Calculated properties

Fe₂O₃ (R-3c, no. 167), (0001)-oriented surface, 8.9 Å thick film
functional: PBE+U
largest atomic spin magnetic moment: 4.172 μB

CdCl2-type CoCl₂ (R-3m, no. 166), 2D sheet, 1 layer thick
functional: vdW-DF-cx
largest atomic spin magnetic moment: 2.459 μB